First-principles data

Formula, Space group, System, Method, Remark, Electron work function [eV]
Hf3RuPd2, -, "(110) surface slab, about 9 Å thick, with Pt for the outermost Pd", BEEF-vdW, -, 4.2
Ru2IrCuAl2(110) surface, P4/mmm, 8.4 Å film, PBEsol, -, 4.8
TaRu, -, "(010) surface slab, about 10 Å thick, with Co for the outermost Ru", r²SCAN, doubtful, 4.8
Ba2Sr7, -, "(10-11) surface slab, about 10 Å thick ({811} on the underlying cubic axes), with Ca for the outermost Sr", HISS, -, 2.6
LiInF3, -, "(001) surface slab, about 13 Å thick (on the ordered crystal's own axes)", r²SCAN, -, 5.5
tetragonal Heusler Rh2CoSb(100) surface, -, 3.9 Å film, PBEsol+SOC, -, 4.6
WPd4, -, "(001) surface slab, about 8 Å thick, with Ag for the outermost Pd", r²SCAN, -, 4.4
RuNi2Cu2Al5, -, "(110) surface slab, about 8 Å thick (on the ordered crystal's own axes), with Pt for the outermost Al", BEEF-vdW, -, 5.1
ScInTe2, -, "(10-10) surface slab, about 11 Å thick (on the ordered crystal's own axes)", PBEsol, -, 3.8
TiHf2NbC4(11-20) surface, R3m, 6.4 Å film, HSEsol, -, 3.3
SrY2Ni4Ga2(010) surface, C2/m, 8.1 Å film, PBEsol, -, 3.5
CuPS, Pnma, "(010) surface, 8.8 Å film", LDA, -, 5.2
Ta4SnC2P(11-20) surface, P-6m2, 8.1 Å film, WC, -, 4.0
Ta3W2Mo(010) surface, Cmmm, 20.3 Å film, r²SCAN+SOC, -, 4.8
PdAl3(100) surface, Pnma, 6.7 Å film, BEEF-vdW, -, 4.3
YFe2BSi(100) surface, I4mm, 7.4 Å film, MGGAC, -, 3.9
monoclinic CeNbO4(010) surface, -, 5.6 Å film, PBEsol, -, 3.8
TiMo3, -, "(010) film, about 9 Å thick ({110} on the underlying cubic axes), with Ta for the outermost Ti", mBEEF, -, 4.6
NbGe2, P6422, "(0001) surface, 11.3 Å film", r²SCAN+SOC, -, 4.3
MoCr(110) surface, Pm-3m, 8.4 Å film, r²SCAN, -, 4.7
TaVB4, P6/mmm, "(11-20) surface, 6.1 Å film", PBEsol, -, 5.1
Fe4Pt4Ni(110) surface, I4/mmm, 11.4 Å film, HISS, -, 4.5
TaV2Mn3(101) surface, P4/mmm, 8.3 Å film, r²SCAN+rVV10, -, 4.1
Sr3IrN3(0001) surface, P6_3/m, 7.9 Å film, r²SCAN, -, 2.8